First-principles data

AlHf₄C₂Se (P6̄m2, hexagonal), V_Al⁰, cell size N_atoms = 32 by PBEsol -> DOS near E_F (about ±0.4 eV) 0.323 states/eV per atom
Sn₂PbSSe₂ (Fmmm, orthorhombic) by PBEsol -> volume per atom 26 Å3/atom